Simulation summary

r2SCAN+rVV10 run on orthorhombic SiTe3(001) surface (space group Pnma), SiTe3-terminated, with SiTe3 beneath finished: electron work function = 5.00 eV
r2SCAN run on orthorhombic CuMnHfSe4(110) surface (space group Imma), MnHfSe4-terminated, with Cu beneath finished: electron work function = 5.49 eV
r2SCAN run on rhombohedral CuTi2S4(10-11) surface, Ti-terminated, with 2 S beneath finished: electron work function = 4.13 eV
r2SCAN run on tetragonal HfTiCu2Sn4(001) surface (space group P4mm), Ti-terminated, with Sn beneath finished: electron work function = 3.85 eV